| Crystal | Space group | System | Functional | Shear modulus G at small strain [GPa] |
|---|---|---|---|---|
| tetragonal titania | I4₁/amd | anatase structure, shear on the (010) plane along [100], all other stress components relaxed | r2SCAN meta-GGA | 65 |